Within harmonic transition-state theory on RPBE//rev-vdW-DF2, the reaction CF2O* → CF2* + O* on Ir(100) (remark: the reactant is unbound in this method, so this means little) is found to have a decadic logarithm of the forward rate coefficient in s⁻¹ at 200 °C of 5.9, a decadic logarithm of the forward rate coefficient in s⁻¹ at 300 °C of 7.1 and a decadic logarithm of the forward rate coefficient in s⁻¹ at 400 °C of 7.9.

Within harmonic transition-state theory on rev-vdW-DF2, the dissociation of adsorbed CH3CH2OH to adsorbed CH2CH2OH and H on Ru(0001) with 2.5 preadsorbed acetylacetonate ligands per nm² (1.59 nm² cell, acac: acetylacetonate) (remark: this method missed its lab check on clean surfaces' barriers) is found to have a decadic logarithm of the forward rate coefficient in s⁻¹ at 200 °C of 6.1, a decadic logarithm of the forward rate coefficient in s⁻¹ at 300 °C of 7.2, a decadic logarithm of the forward rate coefficient in s⁻¹ at 400 °C of 8.0 and a lg(k_rev/s⁻¹) at 300 °C, site-normalised, unit coverages of 9.0.

Within harmonic transition-state theory on rev-vdW-DF2, the reaction TiCpCl3* → TiCl3* + (Cp)* on Si-terminated C54-TiSi2(111) precovered with 3.7 N(CH3)2 per nm² (slab area 1.36 × 10⁻¹⁴ cm² per cell) (remark: this method missed its lab check on clean surfaces' barriers; the surface itself rearranges; the layer rearranges into a higher form than its reference, and a lower one may exist; a lower path may have been missed; only an estimate, as no saddle converged; may be too fast, as any rise to the separated fragments isn't counted) is found to have a decadic logarithm of the forward rate coefficient in s⁻¹ at 200 °C of -21.9, a decadic logarithm of the forward rate coefficient in s⁻¹ at 300 °C of -15.8, a decadic logarithm of the forward rate coefficient in s⁻¹ at 400 °C of -11.5 and a log10 γ (reaction probability per gas-phase collision with the surface, no blocking by the layer, 300 °C) of -27.3.

the reaction Zr(CH3)Br3* → ZrBr3* + CH3* on Al-terminated D023-ZrAl3(110) was studied in harmonic transition-state theory on optB88-vdW//rev-vdW-DF2 (remark: the same calculation in rev-vdW-DF2 missed its lab check on barriers; the saddle has no imaginary mode on a rigid slab), where its decadic logarithm of the forward rate coefficient in s⁻¹ at 200 °C equals 7.2, its decadic logarithm of the forward rate coefficient in s⁻¹ at 300 °C equals 8.4, its decadic logarithm of the forward rate coefficient in s⁻¹ at 400 °C equals 9.2 and its lg(k_rev/s⁻¹) at 300 °C, site-normalised, unit coverages equals 10.5.

Within harmonic transition-state theory on RPBE//rev-vdW-DF2, splitting of Mo(PF3)6* into Mo(PF3)5* and PF3* on the (110) face of molybdenum with preadsorbed nitrogen at 4.6 × 10¹⁴ cm⁻² (slab area 1.75 × 10⁻¹⁴ cm² per cell) (remark: the layer rearranges into a higher form than its reference, and a lower one may exist; the search may have missed a lower arrangement of the layer; only an estimate, as no saddle converged; the reactant is unbound in this method, so this means little) is found to have a decadic logarithm of the forward rate coefficient in s⁻¹ at 200 °C of -17.4, a decadic logarithm of the forward rate coefficient in s⁻¹ at 300 °C of -12.1 and a decadic logarithm of the forward rate coefficient in s⁻¹ at 400 °C of -8.4.

the reaction Hf(NH3)Cl4* → HfCl4* + NH3* on Hf/N-terminated HfN(100) was studied in harmonic transition-state theory on optB88-vdW//rev-vdW-DF2 (remark: the same calculation in rev-vdW-DF2 missed its lab check on barriers; no saddle was found on the path), where its decadic logarithm of the forward rate coefficient in s⁻¹ at 200 °C equals 4.0, its decadic logarithm of the forward rate coefficient in s⁻¹ at 300 °C equals 6.3, its decadic logarithm of the forward rate coefficient in s⁻¹ at 400 °C equals 7.9 and its lg(k_rev/s⁻¹) at 300 °C, site-normalised, unit coverages equals 6.9.

Within harmonic transition-state theory on rev-vdW-DF2, dissociation of adsorbed cyclo[C(CH3)N(CH3)SiH2N(CH3)] into adsorbed cyclo[C(CH3)N(CH3)SiHN(CH3)] and adsorbed H on the Ni/Si-terminated NiSi(010) slab (axis convention b < a < c) (remark: this method missed its lab check on barriers) is found to have a decadic logarithm of the forward rate coefficient in s⁻¹ at 200 °C of 10.8, a decadic logarithm of the forward rate coefficient in s⁻¹ at 300 °C of 11.3, a decadic logarithm of the forward rate coefficient in s⁻¹ at 400 °C of 11.6 and a lg(k_rev/s⁻¹) at 300 °C, site-normalised, unit coverages of 8.4.

the reaction HCOOH* → HCO* + OH* on Rh(100) was studied in harmonic transition-state theory on RPBE//rev-vdW-DF2, where its decadic logarithm of the forward rate coefficient in s⁻¹ at 200 °C equals 4.6, its decadic logarithm of the forward rate coefficient in s⁻¹ at 300 °C equals 5.8, its decadic logarithm of the forward rate coefficient in s⁻¹ at 400 °C equals 6.6, its lg(k_rev/s⁻¹) at 300 °C, site-normalised, unit coverages equals 4.2 and its log10 γ at 300 °C, γ = reaction probability per gas-surface collision equals -9.2.